Calculated properties

| crystal | space group | method | remark | formation energy [eV per atom] |
|---|---|---|---|---|
| CaCu2C2 | #70 | LDA | doubtful: it includes the strain energy of another functional's geometry | 0.6 |
| PtAlF6 | C2/m | rVV10 | - | -2.3 |